First-principles data

gas-phase reaction Bi(CF3)Cl2 → BiCl2 + CF3 / a collision-limit estimate on ωB97M-V//PBE0-D3(BJ) (remark: not checked against measurements) / upper-limit estimate of log10(k∞ / s⁻¹) at T = 200 °C -1.7 / upper-limit estimate of log10(k∞ / s⁻¹) at T = 300 °C 1.9 / upper-limit estimate of log10(k∞ / s⁻¹) at T = 400 °C 4.4
bilayer of α-In2Se3-type Ga2Se3 (fourfold side up) on α-In2Se3-type Ga2Se3 (fourfold side down) sliding from AbBcA BcAaB to AbBcA CaBbC stacking, stacking written from the bottom layer up, anion sites capitalized / optB86b-vdW (remark: not checked against measurements) / cell parameter a (kept at the isolated-layer value) 3.800 angstrom
amorphous Si3N4 surface with 4.3 NH2 nm⁻² and 4.3 NH nm⁻², reaction C2H3O2* + H* → AcOH at a full inhibitor layer of acetic acid (bound by AcOH + NH2* → C2H3O2* + NH3; 4.3 per nm²), 1.16 nm² of surface per supercell / rev-vdW-DF2//r²SCAN+rVV10 (remark: r2SCAN+rVV10 missed its lab check on layers' densities and losses; a higher saddle may lie on the way; its edge-sharing tetrahedra may be unusually reactive; one patch of a glass that a learned potential made; the saddle may be that of another motion; the slab has a lower form) / energy barrier 2.08 eV
reaction Al(C2H5)3Cl* + Ti(N(CH3)2)2Cl* → Ti(N(CH3)2)2(C2H5)Cl* + Al(C2H5)2Cl* on Al-terminated Al3Ti(110) / harmonic transition-state theory on RPBE//rev-vdW-DF2 (remark: only an estimate, as no saddle converged) / log10 of the forward reaction rate per site in s⁻¹ at unit coverages and 200 °C -5.6 / log10 of the forward reaction rate per site in s⁻¹ at unit coverages and 300 °C -2.8 / log10 of the forward reaction rate per site in s⁻¹ at unit coverages and 400 °C -0.8 / log10 of the reverse rate constant in s⁻¹ at 300 °C, per site at unit coverages 4.3
adsorbed SiN(C(CH3)(NCH3))(CH3) on the Si-terminated CoSi2(111) surface / rev-vdW-DF2 / minimum bond length from adsorbed-species nitrogen to surface silicon 1.89 angstrom / minimum bond length from adsorbed-species silicon to surface cobalt 2.40 angstrom / minimum Si-Si bond length between adsorbate and surface 2.41 angstrom / length of the longest C-N bond within the adsorbed species 1.47 angstrom / d_C–C of the adsorbed species 1.50 angstrom / d_N–Si of the adsorbed species 1.81 angstrom
amorphous SiO2 with 4.1 OH per nm², reaction O-H* + O-Mg(C5H5)* → (O)2Mg* + CpH (later ligand exchange; following O-H* + MgCp2 → O-Mg(C5H5)* + CpH; the grafted Mg is bonded to one O and one OH of the surface), 1.45 nm² cell / HSE06-D3(BJ)//r²SCAN+rVV10 (remark: not checked against measurements; one patch of a glass that a learned potential made) / reaction energy to the separated products 1.58 eV / ΔE_rxn (separated products, best site found) 1.59 eV / surface reaction energy excluding product desorption 0.23 eV / desorption energy of the gas-phase product 1.35 eV
Ta substituting for one Al atom in the top layer of Al/Sc-terminated Al3Sc(111) / rev-vdW-DF2 / perpendicular height of tantalum measured from the outermost atoms of the clean surface -0.16 angstrom / shift of Ta from its lattice site 0.18 angstrom / shortest Ta–Al distance 2.85 angstrom / shortest Ta–Sc distance 2.89 angstrom / partial charge on Ta from Bader analysis -0.58 e / largest shift in a host atom's position 0.07 angstrom
Si(100)-(2×1), with one Cl on each dimer atom, F atom (in C2HF3O2; bonded to C; one of 3 alike) of reacted CF3COOH (inserted into a surface Si-Si bond), coverage 0.85 per nm² / r²SCAN on r²SCAN+rVV10 geometries (remark: other products may be lower) / atoms-in-molecules (AIM) charge on F in the ground state -0.66 e / net Bader charge of the core-ionized fluorine atom, core-hole charge included 0.07 e / screening electrons gained by the adsorbate with the core hole (Bader count, which overstates charge transfer) 0.20 / peak-to-peak variation of the initial-state fluorine 1s shift among like atoms 0.08 eV